DFT results

hexagonal MoP(10-10) on cubic C(100) / r2SCAN+rVV10 with HSE06 band edges (remark: this method failed a lab check: a barrier's change between two metals on one substrate) / Schottky barrier Φn: 4.00 eV / Schottky barrier Φp: 1.30 eV
cubic YP(100)/InSe(0001) [P63/mmc] stack / r2SCAN+rVV10 / shortest nearest-neighbor distance across the interface: 3.29 Å / interface dipole barrier: -0.234 eV
I41/a BaMoO4(001) on R-3m AgScO2(0001) / r2SCAN+rVV10 / ideal work of separation (W_sep): 0.689 J/m2 / shortest nearest-neighbor distance across the interface: 2.17 Å / interface dipole barrier: -0.427 eV
Pnma SrY2O4(100) on P63/mmc MoTe2(0001) / r2SCAN+rVV10 / ideal work of separation (W_sep): 0.367 J/m2 / shortest nearest-neighbor distance across the interface: 3.38 Å / interface dipole barrier: -0.389 eV